DFT results

Lu2Os2Rh3B4 (Fmmm) | r²SCAN | net moment: 0.0 μB/atom
BaAu2Se2 (P4_12_12) | r²SCAN | density: 7.69 g/cm³ | energy above competing phases: -11 meV/atom | cohesive energy: 3.81 eV/atom
KMnP (P4/nmm) | r2SCAN linear response | Curie-Weiss temperature by linear response: -2435 K
Cs2NaCeF6 elpasolite | PBE+U, of the electrons alone | refractive index: 1.502 | birefringence: 0.000
Mn4FePd3 (I4/mmm) | r²SCAN | density: 8.64 g/cm³ | energy above competing phases: 99 meV/atom | cohesive energy: 4.04 eV/atom | states at Fermi level: 0.37 per eV per atom
Sr2CoTiO6 (Fm-3m) | r2SCAN+U | largest atomic moment: 0.96 μB | magnetisation: 0.00 T | lead of parallel spins over the best other order: -3 meV per magnetic atom
cesium hexafluorovanadate(V) (CsVF6) (R-3) | r2SCAN+rVV10 | energy of formation: -3.1 eV/atom
Ba2MgH6 (P-3m1) | HSE | theoretical least direct gap: 3.98 eV | density: 4.01 g/cm³ | energy above competing phases: -21 meV/atom
Rb2Li3In3O7 (P31m) | r²SCAN | volume: 13 Å³/atom
LiThMnSi2 (P4_2/mmc) | r²SCAN | volume: 18 Å³/atom
Pb2PtI6 (C2/m) | HSE | theoretical band gap: 1.8 eV
Mn3Ni2Al (P4/mmm) | r²SCAN (remark: the magnetic order is undecided) | net moment: 2.2 μB/atom
Ca2CoFeO6 (P2_1/c) | GGA-PBE | energy of formation: -1.9 eV/atom
Li5ZrN3 (Imm2) | r²SCAN | net moment: 0.0 μB/atom
TlFe3Te3 (P6_3/m) | r²SCAN | largest atomic moment: 2.41 μB | magnetisation: 0.43 T
Gd3SbO3 (C2/m) | GGA-PBE | energy of formation: -2.8 eV/atom
A-site-ordered perovskite CaCu3V4O12 | GGA-PBE | net moment: 0.0 μB/atom
Ba2Be2SnO6 (R-3m) | r²SCAN | electronic permittivity by r2SCAN: 3.62
cobalt sesquioxide (Co2O3) (Pbcn) | r2SCAN+U | bulk modulus: 280 GPa
Cs2CaTa2O7 (Imm2) | r²SCAN | shear modulus: 38 GPa | Young's modulus: 94 GPa
CaSnGeO5 (C2/c) | r2SCANh | theoretical least direct gap: 4.41 eV | theoretical band gap with spin-orbit coupling: 4.42 eV | density: 5.06 g/cm³ | energy above competing phases: -17 meV/atom
cesium thioantimonate(V) (Cs3SbS4) (I-43m) | r2SCAN+rVV10 | theoretical band gap: 2.7 eV
ZrTeCl2 (Pnma) | r²SCAN | volume: 31 Å³/atom
ScAl2BC (P6_3/mmc) | r²SCAN | energy of formation: -0.3 eV/atom
YTiTaO6 (P-31c) | HSE | energy of formation: -3.3 eV/atom
ScWB4 (Pmmm) | r²SCAN | shear modulus: 206 GPa | Young's modulus: 492 GPa
Tb5Pt2Bi (I4/mcm) | GGA-PBE (remark: 4f moments left out) | net moment: 0.0 μB/atom
trigermanium tetranitride (Ge3N4) (P-3m1) | r²SCAN | theoretical band gap: 2.7 eV
LiMgNbRu (F-43m) | r²SCAN | energy of formation: 0.0 eV/atom
Cr2NbSbO8 (Imm2) | r²SCAN | largest atomic moment: 2.41 μB | magnetisation: 0.00 T | lead of parallel spins over the best other order: -10 meV per magnetic atom
GdBi2O4Br (P4/mmm) | HSE | largest atomic moment: 6.90 μB | magnetisation: 0.00 T | lead of parallel spins over the best other order: 0.0 meV per magnetic atom
Yb3Mg3Al2Sn (P-62m) | r²SCAN | energy of formation: -0.4 eV/atom